MnPd5Bi [P4/mmm], neutral Mn-on-Bi antisite, 28-site supercell, all Δμ = 0 relative to the elemental phases
functional: DFT (PBEsol)
defect formation enthalpy ΔHf: 1.85 eV

LaCuS2(11-20) slab [P3m1], d_slab = 8.1 Å
functional: DFT (PBEsol)
specific surface energy: 0.53 J/m2

ZrTiTeSe2S [P2/m]
functional: r²SCAN+rVV10
D(E) averaged from about 0.4 eV below to about 0.4 eV above EF: 0.265 states/eV per atom

MgHg2Te3 [P3m1], Se substituting for Te (site 3 of 6), 1 in 18
functional: HSEsol
calculated widest DOS gap near the Fermi level EF: 0.320 eV
calculated electronic gap between occupied and empty levels: 0.320 eV